{"compound": "NiSi2", "space_group": "Fm-3m", "system": "V_Ni–O complex, O coordinated by 2 Si, vacancy formation energy included, O referenced to O2 gas and removed Ni to elemental Ni", "method": "r2SCAN+rVV10 on rescaled r2SCAN geometries", "remark": "not checked against measurements", "solution energy (without zero-point energy) [eV]": 0.31, "solution energy (with zero-point energy from r2SCAN) [eV]": 0.35}